Simulation summary

crystal & space group & case & functional & remark & highest zone-center phonon frequency [cm⁻¹] \\
\hline
NaBiO3 & R3c & - & DFT (LDA) & without LO-TO splitting & 604 \\
trigonal Hg$_4$SSe$_2$Te & No. 156 & - & Stillinger-Weber (force field) & without LO-TO splitting & 330 \\
monoclinic C$_5$W$_3$Zr$_3$ & No. 8 & - & MACE-MPA-0 (machine-learned potential) & without LO-TO splitting & 677 \\
orthorhombic AlB$_3$N$_4$ & No. 44 & external pressure of 4.5 GPa & PBE+D3(BJ) & without LO-TO splitting & 1546 \\